Simulation summary

| crystal | space group | method | electron mass (along b) [m_e] | electron mass (along a) [m_e] | electron mass (along c) [m_e] |
|---|---|---|---|---|---|
| Ba2MnTe3 | Pnma | r²SCAN+rVV10 | 0.41 | 0.68 | 0.81 |